Task: estimate the HSE06 + transition-state theory with r2SCAN prefactors result for an interstitial O2 molecule in amorphous InGaZnO4 of low density (5.53 g/cm³) (mean over sites beside voids) (remark: a learned potential made the glass; not checked against measurements; it may sooner change its charge at most sites; a lower hop is often missed; one hop doesn't show how mobile it is).
Answer: log₁₀(k/s⁻¹) of the lowest-barrier O2 migration hop at 100 °C, q = 0 -10.8, log₁₀(k/s⁻¹) of the lowest-barrier O2 migration hop at 250 °C, q = 0 -4.5 and log₁₀(k/s⁻¹) of the lowest-barrier O2 migration hop at 400 °C, q = 0 -1.1

Q: What does DD-PBE0 + transition-state theory with r2SCAN prefactors give for an O vacancy holding one H in amorphous Sn-Zn oxide (Sn:Zn = 1:1) (mean over sites) (remark: a learned potential made the glass; not checked against measurements; only 4 of 12 sites gave a value)?
A: The lg(k/s⁻¹) for the lowest-barrier H jump from metal to metal at 100 °C in charge state +1 is -2.3, the lg(k/s⁻¹) for the lowest-barrier H jump from metal to metal at 250 °C in charge state +1 is 2.1 and the lg(k/s⁻¹) for the lowest-barrier H jump from metal to metal at 400 °C in charge state +1 is 4.5.

Task: estimate the r2SCAN + transition-state theory result for hydrogen interstitial (H_i) in a-In-W-Zn-O with In:W:Zn = 3:1:2 (site average) (remark: a learned potential made the glass; not checked against measurements).
Answer: lg(k/s⁻¹) of the lowest-barrier H⁺ hop to a different O at 100 °C, charge state +1 4.5, lg(k/s⁻¹) of the lowest-barrier H⁺ hop to a different O at 250 °C, charge state +1 7.0 and lg(k/s⁻¹) of the lowest-barrier H⁺ hop to a different O at 400 °C, charge state +1 8.3

Task: estimate the HISS + transition-state theory with r2SCAN prefactors result for an interstitially incorporated N2 molecule in amorphous indium-zinc oxide (In:Zn molar ratio of 1:1) (mean over sites next to voids) (remark: a learned potential made the glass; not checked against measurements; a lower hop is often missed; one hop doesn't show how mobile it is).
Answer: log₁₀(k/s⁻¹) of the lowest-barrier N2 migration hop at 100 °C, q = 0 -9.0, log₁₀(k/s⁻¹) of the lowest-barrier N2 migration hop at 250 °C, q = 0 -2.6 and log₁₀(k/s⁻¹) of the lowest-barrier N2 migration hop at 400 °C, q = 0 0.9

Task: estimate the HSE06 + transition-state theory with r2SCAN prefactors result for oxygen vacancy in amorphous gallium–zinc oxide (Ga:Zn atomic ratio 5:1) (site average) (remark: a learned potential made the glass; not checked against measurements; leaves out hops that are too fast for the theory, which lowers the mean).
Answer: log10 rate constant (s⁻¹) at 100 °C for the lowest-barrier vacancy migration step, q = +2 3.5

Task: estimate the DD-PBE0 + transition-state theory with r2SCAN prefactors result for interstitial F in amorphous In-Ga-Zn oxide (In:Ga:Zn = 3:2:1) (mean over sites) (remark: a learned potential made the glass; not checked against measurements; a lower hop is often missed; one hop doesn't show how mobile it is).
Answer: log10 Γ for the lowest-barrier hop of F to another site, Γ in s⁻¹, q = -1, 100 °C -0.3, log10 Γ for the lowest-barrier hop of F to another site, Γ in s⁻¹, q = -1, 250 °C 3.5 and log10 Γ for the lowest-barrier hop of F to another site, Γ in s⁻¹, q = -1, 400 °C 5.6

Task: estimate the HSE06 + transition-state theory with r2SCAN prefactors result for Cl on O's site in amorphous In-Ga-Zn oxide (In:Ga:Zn = 2:3:1) (mean over sites) (remark: a learned potential made the glass; not checked against measurements; a lower hop is often missed; one hop doesn't show how mobile it is).
Answer: log10 Γ for the lowest-barrier hop of Cl to another site, Γ in s⁻¹, q = +1, 100 °C -3.7, log10 Γ for the lowest-barrier hop of Cl to another site, Γ in s⁻¹, q = +1, 250 °C 1.2 and log10 Γ for the lowest-barrier hop of Cl to another site, Γ in s⁻¹, q = +1, 400 °C 3.9

Task: estimate the HSE06 (relaxed in HSE06) + transition-state theory with r2SCAN prefactors result for one H substituting for O in amorphous In-Sn-Zn oxide (In:Sn:Zn = 1:1:1) (site average) (remark: a learned potential made the glass; not checked against measurements; in r2SCAN it would probably ionise first at some sites).
Answer: log10 rate constant (s⁻¹) at 100 °C for transfer of H from metal to oxygen forming OH, lowest-barrier path, charge state +1 -1.6, log10 rate constant (s⁻¹) at 250 °C for transfer of H from metal to oxygen forming OH, lowest-barrier path, charge state +1 2.6 and log10 rate constant (s⁻¹) at 400 °C for transfer of H from metal to oxygen forming OH, lowest-barrier path, charge state +1 5.1

Q: What does r2SCAN + transition-state theory give for a substitutional fluorine impurity (F_O) in an amorphous oxide of Ga and Zn in the atomic ratio 1:1 (site average) (remark: a learned potential made the glass; not checked against measurements; a lower hop is often missed; one hop doesn't show how mobile it is)?
A: The log10 Γ for the lowest-barrier hop of F to another site, Γ in s⁻¹, q = +1, 100 °C is -7.1, the log10 Γ for the lowest-barrier hop of F to another site, Γ in s⁻¹, q = +1, 250 °C is -1.3 and the log10 Γ for the lowest-barrier hop of F to another site, Γ in s⁻¹, q = +1, 400 °C is 1.9.

Q: What does r2SCAN + transition-state theory give for an interstitially incorporated N2 molecule in amorphous-phase Ga2O3 (mean over sites next to voids) (remark: a learned potential made the glass; not checked against measurements; a lower hop is often missed; one hop doesn't show how mobile it is)?
A: The log₁₀(k/s⁻¹) of the lowest-barrier N2 migration hop at 100 °C, q = 0 is -26.6, the log₁₀(k/s⁻¹) of the lowest-barrier N2 migration hop at 250 °C, q = 0 is -15.5 and the log₁₀(k/s⁻¹) of the lowest-barrier N2 migration hop at 400 °C, q = 0 is -9.3.

Task: estimate the HSE06 + transition-state theory with r2SCAN prefactors result for an interstitial O2 molecule in amorphous In-Ga-Zn oxide (In:Ga:Zn = 1:1:2) (mean over sites beside voids) (remark: a learned potential made the glass; not checked against measurements; it may sooner change its charge at most sites; a lower hop is often missed; one hop doesn't show how mobile it is).
Answer: log₁₀(k/s⁻¹) of the lowest-barrier O2 migration hop at 100 °C, q = 0 -12.2, log₁₀(k/s⁻¹) of the lowest-barrier O2 migration hop at 250 °C, q = 0 -5.2 and log₁₀(k/s⁻¹) of the lowest-barrier O2 migration hop at 400 °C, q = 0 -1.3

Task: estimate the HSE06 + transition-state theory with r2SCAN prefactors result for V_O defect in amorphous In-Al-Zn oxide, In/Al/Zn = 3/1/2 (site average) (remark: a learned potential made the glass; not checked against measurements).
Answer: log10 rate constant (s⁻¹) at 100 °C for the lowest-barrier vacancy migration step, q = +2 4.4 and log10 rate constant (s⁻¹) at 250 °C for the lowest-barrier vacancy migration step, q = +2 6.8